compound & case & method & remark & result \\
\hline
Sc-doped, O-deficient tetragonal Hf$_{0.5}$Zr$_{0.5}$O$_2$ (P42/nmc) with Sc on 6.25% of cation sites and compensating vacancies on 1.56% of O sites & zero pressure, one Hf$_{15}$Zr$_{15}$Sc$_2$O$_{63}$ SQS & r²SCAN+rVV10 & - & average Bader charge per Sc atom 2.13 e; average Bader charge per Hf atom 2.73 e; average Bader charge per Zr atom 2.70 e; average Bader charge per O atom -1.36 e \\
antipolar orthorhombic Pbca HfO$_2$ with cation fractions of 12.5% scandium and 12.5% tantalum & zero pressure, one Hf$_{24}$Sc$_4$Ta$_4$O$_{64}$ SQS & r²SCAN+rVV10 & - & average Bader charge per Sc atom 2.13 e; average Bader charge per Hf atom 2.73 e; average Bader charge per Ta atom 3.04 e; average Bader charge per O atom -1.35 e \\
polar orthorhombic ZrO$_2$ (space group Pca2_1) with 3.12% of the cations replaced by Sc and 3.12% by V & zero pressure, one Zr$_{30}$ScVO$_{64}$ SQS & r²SCAN+rVV10 & - & average Bader charge per Sc atom 2.14 e; average Bader charge per Zr atom 2.69 e; average Bader charge per V atom 2.36 e; average Bader charge per O atom -1.33 e \\
polar orthorhombic HfO$_2$ (space group Pca2_1) with 3.12% of the cations replaced by Sc and 3.12% by Nb & zero pressure, one Hf$_{30}$ScNbO$_{64}$ SQS & r²SCAN+rVV10 & - & average Bader charge per Sc atom 2.14 e; average Bader charge per Hf atom 2.73 e; average Bader charge per Nb atom 2.88 e; average Bader charge per O atom -1.36 e \\
Pca2₁ Hf$_{0.5}$Zr$_{0.5}$O$_2$ with 12.5% Sc on cation sites, compensated by vacancies on 3.12% of O sites & (111) film, +2% epitaxial strain, one Hf$_{14}$Zr$_{14}$Sc$_4$O$_{62}$ SQS supercell & r²SCAN+rVV10 & the polar phase is strongly distorted & average Bader charge per Sc atom 2.12 e; average Bader charge per Hf atom 2.73 e; average Bader charge per Zr atom 2.69 e; average Bader charge per O atom -1.36 e \\
Pca2₁ HfO$_2$ with 6.25% Sc on cation sites, compensated by vacancies on 1.56% of O sites & (111) film, -3% epitaxial strain, one Hf$_{30}$Sc$_2$O$_{63}$ SQS supercell & r²SCAN+rVV10 & - & average Bader charge per Sc atom 2.10 e; average Bader charge per Hf atom 2.72 e; average Bader charge per O atom -1.36 e \\
antipolar orthorhombic (Pbca) Hf0.5Zr0.5O2 with Sc on 6.25% of the cation sites, compensating vacancies on 1.56% of the O sites and uncompensated vacancies on 1.56% of the O sites & stress-free, one quasi-random Hf15Zr15Sc2O62 cell & r²SCAN+rVV10 & - & average Bader charge per Sc atom 2.08 e; average Bader charge per Hf atom 2.71 e; average Bader charge per Zr atom 2.62 e; average Bader charge per O atom -1.36 e \\
Sc/F co-substituted polar orthorhombic ZrO$_2$, Sc at 6.25% of the cation sublattice and F at 3.12% of the anion sublattice & zero pressure, one Zr$_{30}$Sc$_2$O$_{62}$F$_2$ SQS & r²SCAN+rVV10 & - & average Bader charge per Sc atom 2.14 e; average Bader charge per Zr atom 2.69 e; average Bader charge per O atom -1.34 e; average Bader charge per F atom -0.82 e \\
Sc-doped antipolar orthorhombic Pbca ZrO$_2$ with 6.25% Sc on the cation sites and 1.56% charge-compensating O vacancies on the O sites & epitaxially strained to the (001) plane of the polar phase at -1% biaxial strain, in its own lowest-energy orientation, single Zr$_{30}$Sc$_2$O$_{63}$ SQS & r²SCAN+rVV10 & - & average Bader charge per Sc atom 2.11 e; average Bader charge per Zr atom 2.69 e; average Bader charge per O atom -1.35 e \\
monoclinic P21/c HfO$_2$ with 12.5% cation-site Sc doping and 3.12% of O sites vacant for charge compensation & epitaxially strained to the (001) plane of the polar phase at +2% biaxial strain, in its own lowest-energy orientation, single Hf$_{28}$Sc$_4$O$_{62}$ SQS & r²SCAN+rVV10 & - & average Bader charge per Sc atom 2.11 e; average Bader charge per Hf atom 2.72 e; average Bader charge per O atom -1.36 e \\
wurtzite AlN doped with Sc (33.3% of all cation sites), with the dopants filling adjacent c-planes in sequence & unstrained Al$_{32}$Sc$_{16}$N$_{48}$ supercell & r²SCAN+rVV10 & - & average Bader charge per Sc atom 1.85 e; average Bader charge per Al atom 2.49 e; average Bader charge per N atom -2.28 e \\
Sc-doped, O-deficient tetragonal Hf$_{0.5}$Zr$_{0.5}$O$_2$ (P42/nmc) with Sc on 6.25% of cation sites and compensating vacancies on 1.56% of O sites & epitaxially strained to the (001) plane of the polar phase at -3% biaxial strain, in its own lowest-energy orientation, single Hf$_{15}$Zr$_{15}$Sc$_2$O$_{63}$ SQS & r²SCAN+rVV10 & - & average Bader charge per Sc atom 2.12 e; average Bader charge per Hf atom 2.73 e; average Bader charge per Zr atom 2.69 e; average Bader charge per O atom -1.36 e \\
Hf$_{0.5}$Zr$_{0.5}$O$_2$ in the tetragonal P42/nmc phase with 12.5% scandium and 12.5% niobium substitution on the cation sublattice & zero pressure, one Hf$_{12}$Zr$_{12}$Sc$_4$Nb$_4$O$_{64}$ SQS & r²SCAN+rVV10 & - & average Bader charge per Sc atom 2.14 e; average Bader charge per Hf atom 2.74 e; average Bader charge per Zr atom 2.70 e; average Bader charge per Nb atom 2.85 e; average Bader charge per O atom -1.33 e \\
cation–anion co-doped tetragonal ZrO$_2$ (P42/nmc) with Sc on 12.5% of cation sites and F on 6.25% of anion sites & zero pressure, one Zr$_{28}$Sc$_4$O$_{60}$F$_4$ SQS & r²SCAN+rVV10 & - & average Bader charge per Sc atom 2.14 e; average Bader charge per Zr atom 2.70 e; average Bader charge per O atom -1.35 e; average Bader charge per F atom -0.82 e \\
antipolar orthorhombic (Pbca) HfO2 with Sc on 12.5% of the cation sites and Nb on 12.5% of the cation sites & stress-free, one quasi-random Hf24Sc4Nb4O64 cell & r²SCAN+rVV10 & - & average Bader charge per Sc atom 2.13 e; average Bader charge per Hf atom 2.73 e; average Bader charge per Nb atom 2.88 e; average Bader charge per O atom -1.34 e \\
ZrO$_2$ (polar orthorhombic, Pca2_1) with Sc on 6.25% of cation sites and O-site vacancies of which 1.56% of O sites are compensating and 1.56% uncompensated & zero pressure, one Zr$_{30}$Sc$_2$O$_{62}$ SQS & r²SCAN+rVV10 & - & average Bader charge per Sc atom 2.12 e; average Bader charge per Zr atom 2.65 e; average Bader charge per O atom -1.35 e \\
polar orthorhombic (Pca21) Hf0.5Zr0.5O2 with Sc on 6.25% of the cation sites and Ta on 6.25% of the cation sites & stress-free, one quasi-random Hf14Zr14Sc2Ta2O64 cell & r²SCAN+rVV10 & - & average Bader charge per Sc atom 2.13 e; average Bader charge per Hf atom 2.73 e; average Bader charge per Zr atom 2.69 e; average Bader charge per Ta atom 3.04 e; average Bader charge per O atom -1.35 e \\
monoclinic (P21/c) Hf0.5Zr0.5O2 with Sc on 18.8% of the cation sites and compensating vacancies on 4.69% of the O sites & stress-free, one quasi-random Hf13Zr13Sc6O61 cell & r²SCAN+rVV10 & - & average Bader charge per Sc atom 2.11 e; average Bader charge per Hf atom 2.71 e; average Bader charge per Zr atom 2.67 e; average Bader charge per O atom -1.36 e \\
polar orthorhombic ZrO$_2$ (space group Pca2_1) with 12.5% of the cations replaced by Sc and 12.5% by Nb & zero pressure, one Zr$_{24}$Sc$_4$Nb$_4$O$_{64}$ SQS & r²SCAN+rVV10 & - & average Bader charge per Sc atom 2.13 e; average Bader charge per Zr atom 2.69 e; average Bader charge per Nb atom 2.88 e; average Bader charge per O atom -1.32 e \\
monoclinic P21/c ZrO$_2$ with 18.8% cation-site Sc doping and 4.69% of O sites vacant for charge compensation & zero pressure, one Zr$_{26}$Sc$_6$O$_{61}$ SQS & r²SCAN+rVV10 & - & average Bader charge per Sc atom 2.11 e; average Bader charge per Zr atom 2.67 e; average Bader charge per O atom -1.35 e \\
monoclinic (P21/c) HfO2 with Sc on 12.5% of the cation sites and F on 6.25% of the anion sites & stress-free, one quasi-random Hf28Sc4O60F4 cell & r²SCAN+rVV10 & - & average Bader charge per Sc atom 2.14 e; average Bader charge per Hf atom 2.72 e; average Bader charge per O atom -1.36 e; average Bader charge per F atom -0.81 e \\
monoclinic (P21/c) ZrO2 with Sc on 12.5% of the cation sites and compensating vacancies on 3.12% of the O sites & stress-free, one quasi-random Zr28Sc4O62 cell & r²SCAN+rVV10 & - & average Bader charge per Sc atom 2.11 e; average Bader charge per Zr atom 2.67 e; average Bader charge per O atom -1.34 e \\
cation–anion co-doped tetragonal HfO$_2$ (P42/nmc) with Sc on 3.12% of cation sites and H on 1.56% of anion sites & zero pressure, one Hf$_{31}$ScO$_{63}$H SQS & r²SCAN+rVV10 & - & average Bader charge per Sc atom 2.11 e; average Bader charge per Hf atom 2.74 e; average Bader charge per O atom -1.37 e; average Bader charge per H atom -0.64 e \\
m-phase Hf$_{0.5}$Zr$_{0.5}$O$_2$ (P21/c) containing scandium at 6.25% and tungsten at 3.12% of all cations & zero pressure, one Zr$_{15}$Hf$_{14}$Sc$_2$WO$_{64}$ SQS & r²SCAN+rVV10 & - & average Bader charge per Sc atom 2.12 e; average Bader charge per Hf atom 2.72 e; average Bader charge per Zr atom 2.68 e; average Bader charge per W atom 3.14 e; average Bader charge per O atom -1.34 e \\